## K2NaH3Cl6 [C2/m]
rSCAN results
remark: doubtful: it includes the strain energy of another functional's geometry
heat of formation: -1.36 eV/atom

## In<sub>3</sub>Ti<sub>4</sub>, (0001) film, film thickness ca. 12 Å, {0001} surface in the underlying hexagonal setting, Mg substitution at the outermost In positions
HSE06 results
theoretical band-gap energy: 0.00 eV

## BiO<sub>2</sub>Zr<sub>2</sub> [I4/mmm]
N12 results
electronic DOS in a window of about ±0.4 eV centered on the Fermi energy: 0.345 states/eV per atom

## C<sub>3</sub>GeTi<sub>4</sub> [P6<sub>3</sub>/mmc]
LDA results
electronic DOS in a window of about ±0.4 eV centered on the Fermi energy: 0.271 states/eV per atom